DFT results

formula & case & method & remark & result \\
\hline
H-passivated Si(111) (initially one H per top-layer Si) with HCl added at a coverage of 2.6 nm⁻² & recoil ejection of SiCl3 from the surface, surface-normal impulse toward the vacuum on all of SiCl$_{3}$, linked to the slab by 1 Si–Si bond, its Si located 0.82 Å below the uppermost atom, 1.15 nm² cell at 0 K & RPBE on r2SCAN geometries & the same calculation in r2SCAN missed its lab check on differences between elements' cohesive energies & energy required to fully detach neutral SiCl$_{3}$ without re-optimisation of either fragment 2.23 eV \\
α-cristobalite SiO2(101) with 4.9 single silanols per nm², then modified (added HCl: 3.7 per nm²) & recoil ejection of HCl from the surface, kick along the outward normal to the group HCl as a whole, which has no covalent bonds to the surface and whose Cl is outermost, 1.63 nm² cell at 0 K & RPBE on r2SCAN geometries & not checked against measurements & energy required to fully detach neutral HCl without re-optimisation of either fragment 0.53 eV \\